Simulation summary

Q: What does DFT (r2SCAN) give for the (112̄0) face of Zn₂MgSrSi₂ in P3̄m1 (t_film = 6.3 Å)?
A: The work function is 4.05 eV.